Computed values

amorphous Ga-Zn oxide (Ga:Zn = 2:1), Ga atom (bonded to 4 O; 2.51 Å from the defect) at interstitial H (charge +1; as a hydroxyl; nearest metals Zn at 2.4 Å, Ga at 2.5 Å, Ga at 2.8 Å, Ga at 2.8 Å and Ga at 2.9 Å) / DFT (r2SCAN) (remark: such values missed their lab check; a learned potential made the glass; includes a lasting rearrangement of the glass) / ⁷¹Ga NMR quadrupolar coupling parameter C_Q: -13.9 MHz / quadrupolar asymmetry parameter η<sub>Q</sub>: 0.77
amorphous InGaO_x (In/Ga = 1/5), Ga atom (bonded to 4 O at 1.79 to 1.89 Å) (the higher in coupling of 2 such), pristine, quenched model 6 / r2SCAN with semicore states (remark: such values missed their lab check; a learned potential made the glass) / ⁷¹Ga NMR quadrupolar coupling parameter C_Q: 26.5 MHz
In-Ga-Zn oxide (amorphous, 2:3:1 metal atomic ratio), Ga atom (bonded to 5 O; 2.76 Å from the defect) at an O vacancy holding two H (charge +2; as one H on metal and a hydroxyl; the missing O was bonded to 1 In and 2 Ga; nearest metals Ga at 1.9 Å, In at 1.9 Å, Ga at 3.1 Å, Ga at 3.2 Å and Ga at 3.6 Å) / DFT (r2SCAN) (remark: such values missed their lab check; a learned potential made the glass; includes a lasting rearrangement of the glass) / ⁷¹Ga NMR quadrupolar coupling parameter C_Q: -17.8 MHz / quadrupolar asymmetry parameter η<sub>Q</sub>: 0.43
In-Ga-Zn oxide (amorphous, 3:1:1 metal atomic ratio), Ga atom (bonded to 4 O at 1.83 to 1.91 Å), pristine, quenched model 5 / LAK on r2SCAN geometries (remark: such values missed their lab check; a learned potential made the glass) / ⁷¹Ga NMR quadrupolar coupling parameter C_Q: -17.4 MHz
amorphous InGaO_x (In/Ga = 1/2), Ga atom (bonded to 5 O at 1.81 to 2.03 Å), pristine, quenched model 8 / LAK on r2SCAN geometries (remark: such values missed their lab check; a learned potential made the glass) / ⁷¹Ga NMR quadrupolar coupling parameter C_Q: -24.0 MHz
amorphous In-Ga-Zn oxide (In:Ga:Zn = 1:3:6), Ga atom (bonded to 4 O at 1.77 to 1.89 Å), defect-free, quenched sample 6 / r2SCAN with semicore states (remark: such values missed their lab check; a learned potential made the glass) / ⁷¹Ga NMR quadrupolar coupling parameter C_Q: -21.2 MHz
In-Ga-Zn oxide (amorphous, 1:2:1 metal atomic ratio), Ga atom (neighbours O at 1.79, 1.84 and 1.91 Å; H at 1.61 Å; nearest metal Ga at 2.82 Å; 1.61 Å from the defect) at an O vacancy holding one H (charge +1; as H on metal; the missing O was bonded to 1 In and 2 Ga; nearest metals Ga at 1.9 Å, In at 2.1 Å, Ga at 2.4 Å, Zn at 2.8 Å and In at 3.6 Å) / HSE06 on r2SCAN geometries (remark: such values missed their lab check; a learned potential made the glass) / ⁷¹Ga NMR quadrupolar coupling parameter C_Q: 20.4 MHz / quadrupolar asymmetry parameter η<sub>Q</sub>: 0.82
amorphous InGaO_x (In/Ga = 1/1), Ga atom (bonded to 5 O; 3.10 Å from the defect) at interstitial H (charge -1; as a hydroxyl; nearest metals Ga at 2.4 Å, In at 2.7 Å, In at 2.8 Å, Ga at 3.0 Å and Ga at 3.1 Å) / HSE06 on r2SCAN geometries (remark: such values missed their lab check; a learned potential made the glass; it may ionize in a larger cell; metals trap two of the electrons, and in HSE06 such forms are almost never as stable as charge +1) / ⁷¹Ga NMR quadrupolar coupling parameter C_Q: 21.9 MHz